Calculated properties

La2MgCu2 (P4/mbm, #127), r2SCAN-relaxed structure | HSE | product ρλ of resistivity and mean free path (constant mean free path, along a): 16.4 ×10⁻¹⁶ Ω m² | product ρλ of resistivity and mean free path (constant mean free path, along c): 16.6 ×10⁻¹⁶ Ω m² | product ρλ of resistivity and mean free path (constant mean free path, from the conductivity's mean over directions): 16.5 ×10⁻¹⁶ Ω m²